DFT results

With MACE-MPA-0 (machine-learned potential), we obtain for AlMoMn [P4/nmm] (remark: without LO-TO splitting) a highest Γ-point phonon frequency of 301 cm-1.
Calculations on Pb2MgBr5Cl [Cm] with GGA-PBEsol (remark: without LO-TO splitting) yield a highest Γ-point phonon frequency of 278 cm-1.
With MACE-MPA-0 (machine-learned potential), we obtain for ordered Hg0.25Zn0.75S0.25Te0.75 [P3m1] ((10-10) in-plane biaxial strain of +1.6%) (remark: without LO-TO splitting) a highest Γ-point phonon frequency of 263 cm-1.
Calculations on Cd2ZnSe3 [P3m1] (uniaxially strained by -2% along [0001]) with HSE06 hybrid DFT (remark: without LO-TO splitting) yield a highest Γ-point phonon frequency of 235 cm-1.
With GGA-PBEsol, we obtain for D03 triiron aluminide ((001) in-plane biaxial strain of +2%) (remark: without LO-TO splitting) a highest Γ-point phonon frequency of 362 cm-1.
With GGA-PBEsol, we obtain for PtScY [P4/nmm] (remark: without LO-TO splitting) a highest Γ-point phonon frequency of 259 cm-1.
Calculations on AgZnAsO4 [Cmcm] with HSE06 hybrid DFT (remark: without LO-TO splitting) yield a highest Γ-point phonon frequency of 883 cm-1.
Calculations on ordered HgS0.25Se0.75 [P3m1] with r2SCAN meta-GGA (remark: without LO-TO splitting) yield a highest Γ-point phonon frequency of 244 cm-1.
With r2SCAN meta-GGA, we obtain for ZnAu2Pt [I-4m2] (remark: without LO-TO splitting) a highest Γ-point phonon frequency of 162 cm-1.
Calculations on InAgGeSe4 [I-4] (uniaxially strained by +1.5% along [001]) with DFT-LDA (remark: without LO-TO splitting) yield a highest Γ-point phonon frequency of 272 cm-1.
With r2SCAN meta-GGA, we obtain for Cu2InSb [R-3m] (remark: without LO-TO splitting) a highest Γ-point phonon frequency of 156 cm-1.
Calculations on MnPtO4 [I41md] with GGA-PBEsol (remark: without LO-TO splitting) yield a highest Γ-point phonon frequency of 773 cm-1.
Calculations on PbInN [P4/nmm] with PET-MAD-S 1.6 (machine-learned potential) (remark: without LO-TO splitting) yield a highest Γ-point phonon frequency of 514 cm-1.
With r2SCAN+D3(BJ), we obtain for boron tribromide (BBr3) [P63/m] (at 3 GPa) (remark: without LO-TO splitting) a highest Γ-point phonon frequency of 803 cm-1.
With CHGNet 0.3.0 (machine-learned potential), we obtain for molybdenum trisulfide (MoS3) [Imma] (biaxially strained by +2% in the (001) plane, cell otherwise fixed) (remark: without LO-TO splitting) a highest Γ-point phonon frequency of 437 cm-1.
With r2SCAN meta-GGA, we obtain for Ca4As2HBr [R-3m] (remark: without LO-TO splitting) a highest Γ-point phonon frequency of 693 cm-1.